First-principles data

RPBE on rescaled rev-vdW-DF2 geometries run on Ru(10-10) with one Ru atom 3.0 Å below the surface replaced by Ga (remark: the same calculation in rev-vdW-DF2 missed its lab check on pure metals) finished: reaction energy of Ga-for-Ru substitution by GaH3 gas, with 3/2 H2(g) and solid Ru as by-products = -1.06 eV, E_seg (vs. equivalent site 4.6 Å deep, negative when this site is preferred) = 0.11 eV